DFT results

When Ni3Cu2Al [P-3m1, trigonal] is calculated with r2SCAN+rVV10, the E_f is -0.2 eV per atom. We ran r2SCAN+rVV10 on CoPtAl2 [P21, monoclinic] and found that its E_f is -0.7 eV per atom. We ran HSE06 on Ag7In3 [C2/m, monoclinic] (remark: doubtful: it includes the strain energy of another functional's geometry) and found that its E_f is -0.1 eV per atom. We ran PET-OMat-S (machine-learned potential) on Ga6PSb5 [C2, monoclinic] and found that its E_f is -0.2 eV per atom. We ran SevenNet-0 (machine-learned potential) on GaAl2N3 [Cc, monoclinic] and found that its E_f is -1.1 eV per atom. When Hf2ZrNi3PdAs4 [Cm, monoclinic] is calculated with r²SCAN, the E_f is -0.8 eV per atom. We ran MACE-MPA-0 (machine-learned potential) on a sheet of ZrSnS2Se2 [C2/m] (1 layer) (remark: doubtful: it includes the strain energy of another functional's geometry) and found that its E_f is -0.9 eV per atom. We ran WC on Rb8SeSTe2 [P2/m, monoclinic] and found that its E_f is -1.2 eV per atom. We ran LDA on V2MnCo9 [P4/mmm] (remark: doubtful: it includes the strain energy of another functional's geometry) and found that its E_f is -0.1 eV per atom. When KAg3ZrSeS3 [R3m] is calculated with HSE06, the E_f is -0.9 eV per atom. When La2Rh2Au [Cmmm, orthorhombic] is calculated with MACE-MPA-0 (machine-learned potential), the E_f is -0.8 eV per atom. We ran optB88-vdW on Fe4ZnGa [C2/m] (remark: doubtful: it includes the strain energy of another functional's geometry) and found that its E_f is -0.1 eV per atom. When ScPtGaAl [Cmc21, orthorhombic] is calculated with MACE-MPA-0 (machine-learned potential), the E_f is -0.9 eV per atom. We ran r²SCAN on Sc4ZrAg5 [P4/mmm] and found that its E_f is -0.2 eV per atom. When Y2Ir6AlB3 [P-6m2] is calculated with r²SCAN, the E_f is -0.7 eV per atom. When an ultrathin sheet of HfZrS2Se2 [Cm, monoclinic] (1-layer) is calculated with PET-OMAD-S (machine-learned potential) (remark: doubtful: it includes the strain energy of another functional's geometry), the E_f is -1.4 eV per atom.